DFT results

| crystal | space group | system | method | remark | result |
|---|---|---|---|---|---|
| WMo | - | film, in (010) orientation,, t_film ≈ 9 Å, surface ∥ parent {110}_cubic, outermost Mo → Ta | DFT (PBEsol) | - | density of states N(E) averaged over approximately EF ± 0.2 eV 0.701 states/eV per atom |
| Nb | - | (110) film, about 12 Å thick, with Fe for the outermost Nb | WC | - | density of states N(E) averaged over approximately EF ± 0.2 eV 1.452 states/eV per atom; spin polarisation in the vicinity of the Fermi level -30.26 %; highest spin moment of any atom 2.468 μ_B |
| fluorite-type CoSi2 | Fm-3m | (111) surface, 12.3 Å film | DFT (PBEsol) | - | density of states N(E) averaged over approximately EF ± 0.2 eV 0.522 states/eV per atom |
| NiAs-type SnCu | P63/mmc | - | DFT (PBEsol) | - | density of states N(E) averaged over approximately EF ± 0.2 eV 0.312 states/eV per atom; average vF 11.32 10⁵ m/s |
| TaMo2 | #69 | (110) face, slab thickness = 6.6 Å | AM05 | - | density of states N(E) averaged over approximately EF ± 0.2 eV 1.102 states/eV per atom |
| TaSnS3Se | Pm | sheet, 1 layer | r²SCAN+D3(BJ) | - | density of states N(E) averaged over approximately EF ± 0.2 eV 0.387 states/eV per atom |
| ZrNi4As2 | #136 | (001) face, slab thickness = 3.7 Å | DFT-LDA | - | density of states N(E) averaged over approximately EF ± 0.2 eV 1.021 states/eV per atom |
| rock-salt InN | #225 | (110) face, slab thickness = 11.5 Å | DFT (r2SCAN) | - | density of states N(E) averaged over approximately EF ± 0.2 eV 0.127 states/eV per atom |
| HfSeTe | #156 | atomically thin sheet, thickness 1 layer | PBE+D3(BJ) | - | density of states N(E) averaged over approximately EF ± 0.2 eV 0.222 states/eV per atom |
| A15 W | - | (001) face, slab thickness = 3.1 Å | DFT (PBE) | doubtful | density of states N(E) averaged over approximately EF ± 0.2 eV 0.935 states/eV per atom |
| TiFe | #221 | (110) face, slab thickness = 12.4 Å | WC | - | density of states N(E) averaged over approximately EF ± 0.2 eV 0.721 states/eV per atom |
| HfBiZn | P4/mmm | (110) surface, 9.1 Å film | DFT (PBEsol) | doubtful: the cells may differ in a second way, such as a distortion that only some of them made, so their differences needn't come from the stated change | density of states N(E) averaged over approximately EF ± 0.2 eV 0.561 states/eV per atom |
| MgAu | - | (110) film, about 9 Å thick, with Cd for the outermost Mg | DFT (PBE) | - | density of states N(E) averaged over approximately EF ± 0.2 eV 0.333 states/eV per atom |
| dhcp Al | P63/mmc | - | rSCAN | - | density of states N(E) averaged over approximately EF ± 0.2 eV 0.371 states/eV per atom; average vF 13.52 10⁵ m/s |
| Te | #65 | (100) face, slab thickness = 11.3 Å | DFT-LDA | doubtful | density of states N(E) averaged over approximately EF ± 0.2 eV 0.487 states/eV per atom |
| ZrPt | Cmcm | (001) surface, 6.4 Å film | DFT (PBEsol) | - | density of states N(E) averaged over approximately EF ± 0.2 eV 0.908 states/eV per atom |
| Hf2TiCN2 | Imm2 | - | DFT (r2SCAN) | - | density of states N(E) averaged over approximately EF ± 0.2 eV 0.306 states/eV per atom |
| HfMoN2 | #187 | (11-20) face, slab thickness = 8.8 Å | revPBE | - | density of states N(E) averaged over approximately EF ± 0.2 eV 0.438 states/eV per atom |
| D022 TaAl3 | #139 | (100) face, slab thickness = 15.3 Å | DFT (PBEsol) | - | density of states N(E) averaged over approximately EF ± 0.2 eV 0.328 states/eV per atom |
| Cu | #225 | (111) face, slab thickness = 10.3 Å | DFT (PBEsol) | - | density of states N(E) averaged over approximately EF ± 0.2 eV 0.317 states/eV per atom |
| IrAgSi2 | #31 | (100) face, slab thickness = 5.4 Å | rev-vdW-DF2 | - | density of states N(E) averaged over approximately EF ± 0.2 eV 0.391 states/eV per atom |
| EuS | #225 | - | DFT (PBEsol) | - | density of states N(E) averaged over approximately EF ± 0.2 eV 1.689 states/eV per atom; average vF 0.858 10⁵ m/s; spin polarisation in the vicinity of the Fermi level 92.14 %; highest spin moment of any atom 6.530 μ_B |
| GeBiTe2 | #166 | - | DFT (PBEsol) | - | density of states N(E) averaged over approximately EF ± 0.2 eV 0.482 states/eV per atom; average vF 9.844 10⁵ m/s |
| Ba3Al2Si2 | #71 | (100) face, slab thickness = 6.4 Å | r²SCAN+rVV10 | - | density of states N(E) averaged over approximately EF ± 0.2 eV 0.585 states/eV per atom |